Simulation summary

r2SCAN+rVV10 run on Mn substituting for Al at the 180° domain wall on (112̄0) in wurtzite AlN, armchair domain wall, defect charge -1, wall area per defect 107 Å², moving as a flat plane (remark: not checked against measurements) finished: Eb of the pristine domain wall (same wall area) = 2.042 eV
r2SCAN on HSE06 geometries run on ordered Hf₀.₅Zr₀.₅O₂ [Pc], complex formed by a substitutional Ta impurity at the Hf site and a substitutional F impurity at the O site, polar orthorhombic phase, Hf and Zr in alternate (001) planes, charge -1, spin 1/2, on the O site with 2 Hf and 2 Zr at a mean 2.19 Å, about C1 symmetry, nucleus: Hf with 7 O at 2.09 to 2.29 Å, 3.32 Å from the atom with the most spin (remark: this charge is never the stable one) finished: spin density integrated over the atom's Voronoi cell = 0.037 electrons
rev-vdW-DF2 run on bare Pt(111), ordered monolayer of the sulfonic acid C8H18O3S (R-SO3H → RSO3* + ½ H2, R = octyl), 4.28 molecules per nm², 2 per cell (remark: this kind of calculation missed its lab check; includes a rearrangement of the surface) finished: SAM thickness (uncoated surface's top atom to molecules' top atom, H atoms excluded) = 10.9 Å
r²SCAN run on anatase TiO₂ (I41/amd) doped with Ce on 1.56% of the Ti sites (4.6×10²⁰ cm⁻³), neutral dopant in a -42m configuration, repeated periodically, cell clamped at the dopant-free r2SCAN lattice (remark: not checked against measurements) finished: average distance from Ce to its nearest neighbors = 2.163 Å, distance from Ce to its closest neighboring atom = 2.123 Å, maximum Ce–ligand bond length = 2.242 Å, magnitude of the Ce off-centring from the lattice site = 0.00 Å, average first-nearest-neighbor (1NN) distance at the host site prior to substitution = 1.951 Å